Calculations on amorphous gallium zinc oxide (1:1 Ga:Zn) with one O replaced by N (at an O site originally bonded to Ga at 1.92 Å, Ga at 1.96 Å, Zn at 2.00 Å, Zn at 2.21 Å) with r2SCAN (remark: a learned potential made the glass; not checked against measurements, and a related check on crystals missed; a single hole may be bound too weakly; one site in one model) yield a transition level below conduction band (0/-1) of 1.26 eV and a transition level above valence band (0/-1) of 0.44 eV. Calculations on V_O defect in amorphous In-Ga-Zn oxide, In/Ga/Zn = 2/1/3 (162-atom sample no. 3) with r2SCAN (remark: a learned potential made the glass; not checked against measurements; the RPA puts such levels lower in energy; corrected for the glass's own relaxation) yield a transition level below conduction band (+2/0, between each charge's most stable site) of -0.76 eV. Calculations on O_i defect in amorphous Ga-Zn oxide, cation ratio Ga:Zn = 5:1 (at a site where it rests at charge 0 as a peroxide ion, with O bonded to Ga at 1.93 Å, Ga at 1.95 Å, and O bonded to Ga at 2.02 Å, Ga at 2.04 Å) with r2SCAN (remark: a learned potential made the glass; not checked against measurements, and a related check on crystals missed; a single hole may be bound too weakly; one site in one model; includes a lasting rearrangement of the glass) yield a transition level below conduction band (0/-1) of 1.37 eV, a transition level below conduction band (-1/-2) of 1.61 eV, a transition level above valence band (0/-1) of 0.77 eV and a transition level above valence band (-1/-2) of 0.52 eV. Calculations on substitutional N at the O site in a-InGaZnO with In:Ga:Zn = 5:1:6 (at an O site originally bonded to Ga at 1.82 Å, In at 2.15 Å, In at 2.16 Å) with HISS (remark: a learned potential made the glass; not checked against measurements, and a related check on crystals missed; a single hole may be bound too weakly; one site in one model; may include the glass's own relaxation) yield a transition level below conduction band (+1/0) of 0.60 eV, a transition level below conduction band (0/-1) of 0.43 eV, a transition level above valence band (+1/0) of 2.51 eV and a transition level above valence band (0/-1) of 2.68 eV. Calculations on self-trapped holes (a peroxide at charge +2) in amorphous In2O3 (on atoms within a few Å of an O site at the top of the valence band, originally bonded to In at 2.06 Å, In at 2.12 Å, In at 2.35 Å) with DD-PBE0 (remark: a learned potential made the glass; not checked against measurements, and a related check on crystals missed; one site in one model) yield a transition level below conduction band (+2/0) of 1.02 eV and a transition level above valence band (+2/0) of 1.58 eV. Calculations on amorphous indium zinc oxide (1:3 In:Zn) with one O replaced by Cl (at an O site originally bonded to Zn at 1.98 Å, Zn at 2.03 Å, Zn at 2.04 Å, In at 2.06 Å) with r2SCAN (remark: a learned potential made the glass; not checked against measurements; one site in one model; the ion has left its site, so it's more like an interstitial near a neutral vacancy; in a larger cell the conduction band may take its electrons) yield a transition level below conduction band (+1/-1) of -0.83 eV. With rev-vdW-DF2, we obtain for a vacancy of B beside a vacancy of N in free-standing monolayer h-BN (remark: the conduction band edge is a weakly bound state; such values missed their lab check) a transition level below conduction band (+1/0) of 5.57 eV and a transition level below conduction band (0/-1) of 2.18 eV. With DD-PBE0, we obtain for amorphous indium gallium zinc oxide (In:Ga:Zn = 1:4:1 in atomic ratio) with interstitial hydrogen (174-atom sample no. 1) (remark: a learned potential made the glass; not checked against measurements) a transition level below conduction band (+1/-1, between each charge's most stable site, counting only the hydride at -1) of 0.20 eV and a transition level below conduction band (+1/-1, between each charge's most stable site) of 0.20 eV. With HISS, we obtain for substitutional N at the O site in a-InGaZnO with In:Ga:Zn = 3:2:1 (at an O site originally bonded to Ga at 1.89 Å, Zn at 1.94 Å, In at 2.18 Å, In at 2.49 Å) (remark: a learned potential made the glass; not checked against measurements, and a related check on crystals missed; a single hole may be bound too weakly; one site in one model) a transition level below conduction band (+1/0) of 1.65 eV, a transition level below conduction band (0/-1) of 1.20 eV, a transition level above valence band (+1/0) of 1.79 eV and a transition level above valence band (0/-1) of 2.23 eV. Calculations on H_i defect in amorphous In-Zn oxide, cation ratio In:Zn = 1:1 (162-atom sample no. 2) with HISS (remark: a learned potential made the glass; not checked against measurements) yield a transition level below conduction band (+1/-1, between each charge's most stable site, counting only the hydride at -1) of -0.84 eV and a transition level below conduction band (+1/-1, between each charge's most stable site) of -0.50 eV. Calculations on substitutional F at the O site in a-InGaZnO with In:Ga:Zn = 2:1:1 (at an O site originally bonded to Ga at 1.84 Å, Zn at 1.86 Å, In at 2.14 Å) with HSE06 (remark: a learned potential made the glass; not checked against measurements; one site in one model; includes a lasting rearrangement of the glass; in a larger cell the conduction band may take its electrons) yield a transition level below conduction band (+1/-1) of -1.00 eV. Calculations on an O vacancy in amorphous In-Zn oxide (In:Zn = 1:2) (156-atom sample no. 6) with DD-PBE0 (remark: a learned potential made the glass; not checked against measurements) yield a transition level below conduction band (+2/0, between each charge's most stable site) of -0.03 eV.